Calculated properties

With HISS, we obtain for an InAg(100) slab (P21/m, #11) (9.7-Å-thick slab) (remark: doubtful) a work function φ of 4.25 eV.